{"formula": "MgBi2ZrO6", "sg": "R-3", "xc": "PBEsol", "remark": "doubtful", "directional harmonic mean hole mass ⟨1/mh*⟩⁻¹ [m0]": 1.689}
{"formula": "Ba3Al2WO9", "sg": "P-3m1", "xc": "LDA", "remark": "doubtful", "directional harmonic mean hole mass ⟨1/mh*⟩⁻¹ [m0]": 1.286}
{"formula": "In2SnCl2Br2", "sg": "C2/m", "xc": "LDA", "remark": "doubtful", "directional harmonic mean hole mass ⟨1/mh*⟩⁻¹ [m0]": 0.715}
{"formula": "Sr5Te4Se", "sg": "C2/m", "xc": "r2SCAN", "directional harmonic mean hole mass ⟨1/mh*⟩⁻¹ [m0]": 0.405, "Hill-averaged shear modulus GH [GPa]": 23.59, "E_Hill [GPa]": 58.18, "highest Gamma-point phonon wavenumber of the calculated cell [1/cm]": 144.0, "νH": 0.233, "longitudinal wave velocity of the polycrystalline aggregate [km/s]": 3.798}
{"formula": "KMg3ZnPAs2", "sg": "Pmm2", "xc": "r2SCAN", "remark": "doubtful", "directional harmonic mean hole mass ⟨1/mh*⟩⁻¹ [m0]": 0.640}
{"formula": "In5Cl2Br3", "sg": "C2/m", "xc": "optB88-vdW", "remark": "doubtful", "directional harmonic mean hole mass ⟨1/mh*⟩⁻¹ [m0]": 0.320}
{"formula": "CdThF6", "sg": "Fm-3m", "xc": "PBEsol", "directional harmonic mean hole mass ⟨1/mh*⟩⁻¹ [m0]": 1.020, "Hill-averaged shear modulus GH [GPa]": 19.62, "E_Hill [GPa]": 53.46, "elastic constant C11 [GPa]": 147.7, "elastic constant C12 [GPa]": 22.96}
{"formula": "BeZn3S4", "sg": "P-43m", "xc": "PBEsol", "directional harmonic mean hole mass ⟨1/mh*⟩⁻¹ [m0]": 0.453, "Hill-averaged shear modulus GH [GPa]": 40.47, "E_Hill [GPa]": 104.5, "elastic constant C11 [GPa]": 118.1, "elastic constant C12 [GPa]": 65.89}
{"formula": "Sn2TaNbO7", "sg": "Cm", "xc": "PBEsol", "directional harmonic mean hole mass ⟨1/mh*⟩⁻¹ [m0]": 0.762, "Hill-averaged shear modulus GH [GPa]": 38.41, "E_Hill [GPa]": 99.58, "highest Gamma-point phonon wavenumber of the calculated cell [1/cm]": 811.8, "E_mix (ref. Sn2Nb2O7 and Sn2Ta2O7, both C2/m) [meV atom⁻¹]": 0.788, "νH": 0.296}
{"formula": "Al6AsSb5", "sg": "Pmm2", "xc": "PBEsol", "directional harmonic mean hole mass ⟨1/mh*⟩⁻¹ [m0]": 0.289, "Hill-averaged shear modulus GH [GPa]": 30.37, "E_Hill [GPa]": 77.19, "νH": 0.271, "empirically estimated Vickers hardness [GPa]": 4.586}
{"formula": "ordered SnS0.5Se1.5", "sg": "C2", "xc": "PBEsol", "directional harmonic mean hole mass ⟨1/mh*⟩⁻¹ [m0]": 0.370, "Hill-averaged shear modulus GH [GPa]": 7.62, "E_Hill [GPa]": 19.20, "νH": 0.259, "longitudinal wave velocity of the polycrystalline aggregate [km/s]": 2.227}
{"formula": "LuIn6GaN8", "sg": "P3m1", "xc": "r2SCAN", "directional harmonic mean hole mass ⟨1/mh*⟩⁻¹ [m0]": 0.278}
{"formula": "Ba3B2Sn3O12", "sg": "P-62m", "xc": "TASK", "remark": "doubtful", "directional harmonic mean hole mass ⟨1/mh*⟩⁻¹ [m0]": 2.594}
{"formula": "AcAgOS", "sg": "P4/nmm", "xc": "MS2", "directional harmonic mean hole mass ⟨1/mh*⟩⁻¹ [m0]": 0.554}
{"formula": "InBNP", "sg": "R3m", "xc": "mBJ", "directional harmonic mean hole mass ⟨1/mh*⟩⁻¹ [m0]": 0.366}
{"formula": "CsKHgO2", "sg": "I4mm", "xc": "r2SCAN", "directional harmonic mean hole mass ⟨1/mh*⟩⁻¹ [m0]": 1.703}
{"formula": "Ag2ZrSeTe2", "sg": "Cmc21", "xc": "HSE06", "remark": "doubtful", "directional harmonic mean hole mass ⟨1/mh*⟩⁻¹ [m0]": 0.273}
{"formula": "K2YO6I", "sg": "Fm-3m", "xc": "rVV10", "remark": "doubtful", "directional harmonic mean hole mass ⟨1/mh*⟩⁻¹ [m0]": 1.800}
{"formula": "ordered AuSI0.75Br0.25", "sg": "P1", "xc": "rVV10", "remark": "doubtful: it relaxed to a cell whose proportions differ from the given one's by over 8%", "directional harmonic mean hole mass ⟨1/mh*⟩⁻¹ [m0]": 1.200, "Hill-averaged shear modulus GH [GPa]": 12.27, "E_Hill [GPa]": 31.76, "highest Gamma-point phonon wavenumber of the calculated cell [1/cm]": 368.1, "E_mix (ref. AuSBr and AuSI, both P-1) [meV atom⁻¹]": 0.548, "νH": 0.294}
{"formula": "SbInO3", "sg": "Pnma", "xc": "HLE16", "directional harmonic mean hole mass ⟨1/mh*⟩⁻¹ [m0]": 2.568}
{"formula": "RbBeSb", "sg": "P-6m2", "xc": "MN12-L", "directional harmonic mean hole mass ⟨1/mh*⟩⁻¹ [m0]": 0.319}
{"formula": "Be2ZnSSe2", "sg": "Cmc21", "xc": "r2SCAN", "directional harmonic mean hole mass ⟨1/mh*⟩⁻¹ [m0]": 0.503}
{"formula": "ordered CdS0.8Se0.2", "sg": "I-4", "xc": "LDA", "directional harmonic mean hole mass ⟨1/mh*⟩⁻¹ [m0]": 0.206}
{"formula": "NaInH4", "sg": "Cmcm", "xc": "r2SCAN+D3(BJ)", "directional harmonic mean hole mass ⟨1/mh*⟩⁻¹ [m0]": 0.969}
{"formula": "ordered Cd0.75Zn0.25Se", "sg": "P-4m2", "xc": "BLYP", "directional harmonic mean hole mass ⟨1/mh*⟩⁻¹ [m0]": 0.134}
{"formula": "LiTiPtIn", "sg": "F-43m", "xc": "r2SCAN", "directional harmonic mean hole mass ⟨1/mh*⟩⁻¹ [m0]": 0.965}
{"formula": "In6P5As", "sg": "C222", "xc": "PBEsol", "directional harmonic mean hole mass ⟨1/mh*⟩⁻¹ [m0]": 0.084, "Hill-averaged shear modulus GH [GPa]": 31.27, "E_Hill [GPa]": 80.82, "νH": 0.292, "empirically estimated Vickers hardness [GPa]": 4.722}
{"formula": "Cs2TlVSe4", "sg": "I-42m", "xc": "mBEEF", "remark": "doubtful", "directional harmonic mean hole mass ⟨1/mh*⟩⁻¹ [m0]": 1.504}
{"formula": "Cs2AgBiBr6", "sg": "Fm-3m", "xc": "r2SCAN", "directional harmonic mean hole mass ⟨1/mh*⟩⁻¹ [m0]": 0.390}
{"formula": "PbMg2SeTe2", "sg": "Cm", "xc": "r2SCAN", "directional harmonic mean hole mass ⟨1/mh*⟩⁻¹ [m0]": 0.702}
{"formula": "Cu4ZrS4", "sg": "I-42m", "xc": "LDA", "directional harmonic mean hole mass ⟨1/mh*⟩⁻¹ [m0]": 1.494}
{"formula": "ordered Ag2AuTa0.5Nb0.5Se4", "sg": "P-4m2", "xc": "PBEsol", "directional harmonic mean hole mass ⟨1/mh*⟩⁻¹ [m0]": 0.515, "Hill-averaged shear modulus GH [GPa]": 13.87, "E_Hill [GPa]": 35.84, "elastic constant C11 [GPa]": 42.16, "elastic constant C12 [GPa]": 25.04, "elastic constant C13 [GPa]": 14.36}